| formula | symmetry | system | method | remark | result |
|---|---|---|---|---|---|
| hydroxylated α-cristobalite SiO₂(101) (single silanols, 4.9 OH/nm²) | - | surface O atom (bonded to Si, and to Ni of the adsorbate; accepting an H bond from O; level with the adsorbate-free surface's top heavy atom) beside the adsorbed product of the step O-Ni(C5H5)* + H2S → O-Ni(SH)* + CpH (earlier: NiCp2 binds at O-H and loses Cp as CpH), at a coverage of 0.61/nm² | r2SCAN+rVV10 | the product may have lower forms | bond distance R(O–Si) 1.60 angstrom; O–Ni bond length to the adsorbate 1.80 angstrom; H···acceptor distance of the hydrogen bond accepted from O 2.30 angstrom |
| aminated m-HfO₂(001) surface with bridging NH₂ and bridging OH coverages of 3.8 and 3.8 nm⁻², respectively | - | N atom (bonded to 2 C and Hf, and to Hf of the surface) of intact adsorbed Hf(NMe2)4, at a coverage of 0.95/nm² | r2SCAN+rVV10 | the surface is metastable, as it has a lower form; at best metastable, as a reacted form is lower | bond distance R(N–C) 1.47 angstrom; bond distance R(N–Hf) 2.40 angstrom; N–Hf bond length to the surface 2.39 angstrom; height h above the top non-H atom of the adsorbate-free slab 1.1 angstrom |
| θ-aluminum(III) oxide | C2/m, no. 12 | N–vacancy complex (NO–VO), charge 0, spin 1/2, on the O site with 3 Al at a mean 1.83 Å and the O site with 4 Al at a mean 1.93 Å, about Cs symmetry, nucleus: Al with 4 O at 1.87 to 1.95 Å and 1 N at 1.89 Å, 3.43 Å from the atom with the most spin, mean of 2 alike | DD-PBE0 on HSE06 geometries | this charge is never the stable one; the isotropic part lacks core polarization | ²⁷Al Fermi contact coupling A_iso 3.16 MHz; ²⁷Al dipolar hyperfine coupling b (A∥ = a_iso + 2b) 3.80 MHz |
| Al₃Ru₂ | I4/mmm, no. 139 | substrate-free layer, 2.86 nm thick, parallel to the (001) plane, 20 atomic layers thick, Al surface and Ru subsurface layers on each side, 1.26 Å apart before relaxation | PBEsol on rescaled r2SCAN geometries | - | g(EF), electronic density of states per atom at the Fermi level 0.231 states/(eV atom) |